1. N/F-substituted CaTiO₃ in the perovskite structure (1 O-site N and 1 O-site F per 8 f.u.), stress-free P1 structure, lowest-energy arrangement identified: DFT (PBEsol) (remark: not checked against measurements) lowest Γ-point optical phonon frequency (40-atom cell, no LO-TO splitting) 90 cm^-1, maximum optical phonon frequency at Γ (40-atom cell, LO–TO splitting neglected) 935 cm^-1